DFT results

willemite-II silicon nitride [I-43d], neutral native N interstitial, 28-atom simulation cell
functional: LDA
cell spin magnetic moment: 1 μB
maximum spin magnetic moment on a single atom: 0.424 μB

W2GeSi3 [Cm], Ga substituting for Ge, 25% Ga
functional: vdW-DF-cx
density of states N(E) averaged over approximately E_F ± 0.4 eV: 0.205 states/eV per atom